## scheelite-type ZrSiO$_{4}$, +2% biaxial strain in (100), no Poisson relaxation
PBEsol results
lowest optical phonon at the zone centre (negative if imaginary): 181.4 cm⁻¹
mean electronic relative permittivity: 4.631
long-wavelength refractive index (mean over directions): 2.152
experiment: unstrained ZrSiO4 (phase not stated): electronic permittivity 3.8 (from refractive index squared); unstrained ZrSiO4 (zircon, I41/amd): refractive index 1.95 (at 589 nm)

## Heusler TiRu$_{2}$Al [Fm$\bar{3}$m, cubic]
PBE results
lowest optical phonon at the zone centre (negative if imaginary): 184.2 cm⁻¹